Calculated properties

crystal, space group, case, functional, result, observed
Ge2Sb2SeS4, Cm, -, MACE-MPA-0 (machine-learned potential), E_f -0.2 eV per atom, -
ordered Cd0.5Hg0.5S, Cm, "Bi(Cd) defect (site 2 of 2), 12.5% Bi doping", rev-vdW-DF2, calculated maximum gap around the Fermi energy 0.333 eV; calculated HOMO-LUMO gap 0.000 eV, -
Hf4S7Se, P3m1, "Cl substituting for S (site 2 of 3), 1 in 21", PET-OMat-S+D3(BJ) (machine-learned potential), energy of substitution -0.5 eV, -
indium(III) nitride, F-43m, -, GGA-PBE, lattice constant a 5.052 Å; ρ 6.637 g cm⁻³; nearest-neighbor distance averaged over all atoms 2.187 Å; average bond length from In to its 4 closest atoms 2.187 Å, "a = 4.98 Å (cubic, 300 K), density 6.97 g/cm³ (cubic, X-ray)"